Calculated properties

cubic ZrTiMoPd (F-43m, No. 216), neutral V_{Ti} center, 32-atom supercell / TM / N(E) within ~0.4 eV of EF 0.718 states/eV per atom